Computed values

| Crystal | Symmetry | Method | Remark | Result |
|---|---|---|---|---|
| lead oxymolybdate | I4mm | r2SCAN | - | median optical excitation energy 6.271 eV |
| gold copper sulfide (AuCuS4) | P2/c | LC-ωPBE | - | median optical excitation energy 8.547 eV |
| Rb2LiSb | Cmcm | PBE0 | - | median optical excitation energy 4.019 eV |
| FrAg3S2 | P-3m1 | HSE06 | - | median optical excitation energy 6.228 eV |
| strontium yttrium fluoride (SrY2F8) | C2/m | HSE06 | - | median optical excitation energy 15.15 eV |
| magnesium silver gallium sulfide (Mg2AgGaS4) | I-42m | PBEsol | - | median optical excitation energy 6.214 eV |
| Ba3SiS3O2 | Cmm2 | DD-r²SCANH | - | median optical excitation energy 9.093 eV |
| SrTi3O7 | P21/m | r²SCAN0 | - | median optical excitation energy 9.508 eV |
| stannite-type Cu2HgGeS4 | - | HSE06 | - | median optical excitation energy 5.227 eV |
| BeS | P42/mnm | B3PW91 | - | median optical excitation energy 8.946 eV |
| BaSiS3 | C2/m | PBEsol | - | median optical excitation energy 6.354 eV |
| ordered Ti2Pt2Al0.5In0.5Sb | I-4 | PBEsol | - | median optical excitation energy 2.378 eV; E_mix (ref. Ti2Pt2InSb and Ti2Pt2AlSb, both I-42d) -1.558 meV per atom; hole conductivity effective mass (directional harmonic mean) 0.910 m0 |
| silicon(IV) oxide | Ibam | PBEsol | - | median optical excitation energy 12.74 eV |
| CuAgN2C2O2 | P-1 | HSE06+D3(BJ) | - | median optical excitation energy 6.347 eV |
| Ca4BiTe2Br | Cccm | PBEsol | - | median optical excitation energy 3.832 eV |
| cesium mercury thallium telluride (CsHg2TlTe4) | I222 | HSE06 | - | median optical excitation energy 4.201 eV |
| Na3LiTi4Ir4Sn4 | P-43m | HSE06 | - | median optical excitation energy 3.985 eV; E_mix (ref. LiTiIrSn and NaTiIrSn, both F-43m) 6.130 meV per atom |
| ordered Cd0.2Hg0.2Mg0.3Zn0.3Se | Pm | r²SCAN50 | - | median optical excitation energy 8.611 eV |
| zirconium(IV) molybdate | C2/m | OFR2 | doubtful: it relaxed to a cell whose proportions differ from the given one's by over 8% | median optical excitation energy 6.201 eV |
| AgCu2PS4 | Pmn21 | HSEsol | - | median optical excitation energy 6.265 eV |
| Ba4Sn3TeS12 | Pm | HSE06 | - | median optical excitation energy 5.750 eV |
| FeAl3 | P42/mnm | B1WC | - | median optical excitation energy 4.065 eV |
| Li-Ca-Bi compound Li4CaBi2 | C2/m | EV93 | - | median optical excitation energy 2.916 eV |
| cadmium niobate | C2/m | DD-r²SCANH | - | median optical excitation energy 10.12 eV |
| Cu3AgHg2Si2Se4Te4 | C2 | r2SCAN | - | median optical excitation energy 3.323 eV; E_mix (ref. Cu2HgSiSe2Te2 and Ag2HgSiSe2Te2, both Aem2) 12.33 meV per atom |
| ordered In1.5Ga0.5S3 | P1 | HSE03 | - | median optical excitation energy 6.554 eV |
| tetragonal perovskite SnTiO3 | - | HSE06 | - | median optical excitation energy 7.596 eV |
| B2CS | I-42d | r2SCAN | - | median optical excitation energy 7.724 eV |
| Na3AgAl2B2S8 | C2 | DSH | - | median optical excitation energy 8.344 eV |
| Ca6SnSiNF | F-43m | BEEF-vdW | - | median optical excitation energy 2.014 eV |
| Sn4SO7 | R3 | PBEsol | - | median optical excitation energy 5.217 eV; E_mix (ref. SnO2 and SnS2, both Pa-3) 123.3 meV per atom |
| CsLiGeF6 | C2 | TASK | - | median optical excitation energy 17.46 eV |